DFT results

[PBE0-D3(BJ)/SMD//B3LYP-D4] the aqueous reaction H3PO4 + Ti(OH)3(OTiF(OH)2) → TiF(OH)2(OP(O)(OH)2) + Ti(OH)4, undissociated molecules at 1 mol/L in pure water, no explicit solvent (remark: checked against only a few measurements): free-energy change ΔG from reactants to products at 25 °C = 3.6 kJ/mol
[PBE0-D3(BJ)/SMD//B3LYP-D4] aqueous reaction with reactants H₂O and Si(OH)₃(OSiH₃) and products SiH₃(OH) and Si(OH)₄, undissociated species, c = 1 mol/L, pure H2O as implicit solvent only (remark: checked against only a few measurements): free-energy change ΔG from reactants to products at 25 °C = 5.0 kJ/mol
[PBE0-D3(BJ)/SMD//B3LYP-D4] aqueous reaction with reactants Br₂ and GeH₂(GeH₃)₂ and products HBr and GeHBr(GeH₃)₂, undissociated species, c = 1 mol/L, pure H2O as implicit solvent only (remark: checked against only a few measurements): free-energy change ΔG from reactants to products at 25 °C = -189.5 kJ/mol
[LC-ωPBE-D3(BJ)/SMD//B3LYP-D4] solution-phase reaction CH₃COOH + SiF₂(OSiH₃)₂ → SiF₂(OSiH₃)(OC(O)(CH₃)) + SiH₃(OH) (solvent: water), undissociated species, c = 1 mol/L, pure H2O as implicit solvent only (remark: checked against only a few measurements): free-energy change ΔG from reactants to products at 25 °C = 44.2 kJ/mol
[ωB97M-V/SMD//B3LYP-D4] aqueous reaction with reactants HF and Si(OH)₃(OSiH₃) and products H₂O and SiF(OH)₂(OSiH₃), undissociated species, c = 1 mol/L, pure H2O as implicit solvent only (remark: checked against only a few measurements; the continuum hydrates HF too weakly): free-energy change ΔG from reactants to products at 25 °C = -33.0 kJ/mol, electronic reaction energy = -41.0 kJ/mol
[LC-ωPBE-D3(BJ)/SMD//B3LYP-D4] aqueous conversion of H₃PO₄ and Ge(OH)₄ into H₂O and P(O)(OH)₂(OGe(OH)₃), undissociated species, c = 1 mol/L, pure H2O as implicit solvent only (remark: checked against only a few measurements): free-energy change ΔG from reactants to products at 25 °C = 5.2 kJ/mol
[DLPNO-CCSD(T)/CBS//B3LYP-D4 plus ωB97M-V/SMD solvation] aqueous reaction with reactants H₂O and GeF(OH)₂(OSiH₃) and products SiH₃(OH) and GeF(OH)₃, undissociated species, c = 1 mol/L, pure H2O as implicit solvent only (remark: checked against only a few measurements): free-energy change ΔG from reactants to products at 25 °C = -2.1 kJ/mol
[r²SCAN-D4/SMD//B3LYP-D4] aqueous reaction with reactants HF and Ga(OH)₂(SbH₂)(H₂O) and products GaF(OH)₂(H₂O) and SbH₃, undissociated species, c = 1 mol/L, pure H2O as implicit solvent only (remark: checked against only a few measurements; the continuum hydrates HF too weakly): free-energy change ΔG from reactants to products at 25 °C = -42.1 kJ/mol
[PBE0-D3(BJ)/SMD//B3LYP-D4] formation of GaCl(OH)₂(H₂O) and Sn(OH)₄ from HCl and Sn(OH)₃(OGa(OH)₂(H₂O)) in an aqueous medium, undissociated species, c = 1 mol/L, pure H2O as implicit solvent only (remark: checked against only a few measurements): free-energy change ΔG from reactants to products at 25 °C = -67.7 kJ/mol
[r²SCAN-D4/SMD//B3LYP-D4] the aqueous reaction Cl2 + In(OH)2(PH2)(H2O) → PH2Cl + InCl(OH)2(H2O), undissociated molecules at 1 mol/L in pure water, no explicit solvent (remark: checked against only a few measurements): free-energy change ΔG from reactants to products at 25 °C = -250.7 kJ/mol
[r²SCAN-D4/SMD//B3LYP-D4] aqueous reaction HOOCCOOH + Zn(OH)(OZn(OH)(H2O)2)(H2O)2 → Zn(OH)(OC(O)(C(O)(OH)))(H2O)2 + Zn(OH)2(H2O)2, undissociated species, c = 1 mol/L, pure H2O as implicit solvent only (remark: checked against only a few measurements): free-energy change ΔG from reactants to products at 25 °C = -10.3 kJ/mol
[DLPNO-CCSD(T)/CBS//B3LYP-D4 plus ωB97M-V/SMD solvation] the aqueous reaction HF + GeH2F(SiH3) → GeHF2(SiH3) + H2, undissociated molecules at 1 mol/L in pure water, no explicit solvent (remark: checked against only a few measurements; the continuum hydrates HF too weakly): free-energy change ΔG from reactants to products at 25 °C = -37.8 kJ/mol